Task: estimate the phonons at Γ and the response to a field (r2SCAN) result for orthorhombic Mg$_2$InPN$_4$ (space group Pmn2$_1$).
Answer: AMSET input static dielectric constant ε$_0$ 9.1 and effective polar optical phonon energy 82 meV